DFT results

TaN (P-6m2), WC-type structure, under a constant hydrostatic pressure of 4 GPa, in shear on (0001) along [1-100], other stresses relaxed, stress and strain counted from the hydrostatic state / DFT (r2SCAN) / strain normal to the plane (at 17.5% shear strain) 1.3 % / strain normal to the plane (at 19.2% shear strain) 1.4 % / strain normal to the plane (at 21% shear strain) 1.6 %
zinc(II) oxide (No. 186), wurtzite-type, sheared along [1-100] on (0001) with the remaining stresses relaxed to zero / DFT (r2SCAN) / strain normal to the plane (at 1.4% shear strain) 0.0 % / strain normal to the plane (at 3.5% shear strain) 0.0 % / strain normal to the plane (at 7% shear strain) 0.1 % / strain normal to the plane (at 10.5% shear strain) 0.2 % / strain normal to the plane (at 14% shear strain) 0.4 % / strain normal to the plane (at 17.5% shear strain) 0.4 %
silicon (No. 227), (111)[11-2] shear with a fixed superimposed hydrostatic pressure of 8 GPa, other stresses relaxed to their hydrostatic values, stress and strain in excess of the hydrostatic preload / DFT (r2SCAN) / strain normal to the plane (at 1.4% shear strain) 0.0 % / strain normal to the plane (at 3.5% shear strain) 0.0 % / strain normal to the plane (at 7% shear strain) 0.1 % / strain normal to the plane (at 10.5% shear strain) 0.1 % / strain normal to the plane (at 14% shear strain) 0.1 % / strain normal to the plane (at 17.5% shear strain) 0.1 %